## PtVO₄ (I4₁md, #109)
r²SCAN+rVV10 results
density: 8.36 g/cm³
energy above competing phases: 8 meV/atom
cohesive energy: 5.45 eV/atom

## γ-Fe₂SiO₄ (Fd-3m, #227)
HSE results
net moment: 0.00 μB/atom

## RbOH·H₂O (Cm, #8)
r²SCAN+D3 results
density: 2.94 g/cm³
energy above competing phases: -48 meV/atom

## CePt₄Al₄ (P4/nmm, #129)
the free ion's multiplets results
free f ion's effective moment at 300 K: 2.6 μB

## Li2MnN2 (P-4m2)
r²SCAN results
remark: the magnetic order is undecided
net moment: 0.00 μB/atom

## Sr3Lu4O9 (C2/m)
r²SCANh results
computed band gap: 4.34 eV

## PdSnF₈ (Imm2, #44)
r²SCAN results
computed band gap: 1.17 eV

## Fe₃O₄ (I4₁/amd, #141)
r²SCAN+U results
energy of formation: -1.63 eV/atom
expt.: Fe3O4 (magnetite, α, Fd-3m): formation enthalpy = -1118.4 kJ/mol (298 K)

## Cu2ZnTcO6 (P-1)
r²SCAN results
energy of formation: -1.17 eV/atom

## PbGaO(BO3) (P21/m)
r²SCAN results
density: 6.85 g/cm³
energy above competing phases: 119 meV/atom
cohesive energy: 5.29 eV/atom

## CsCoH₃ (P6₃/mmc, #194)
r²SCAN results
largest atomic moment: 0.96 μB
magnetisation: 0.15 T
size of the spin polarisation at Fermi level: 100 %
lead of parallel spins over the best other order: 3 meV per magnetic atom

## Na₂UF₆ (P-31m, #162)
r²SCAN+U results
density: 4.84 g/cm³
energy above competing phases: 50 meV/atom
expt.: Na2UF6 (α, cubic fluorite, Fm-3m): density = 5.08 g/cm³ (X-ray diffraction)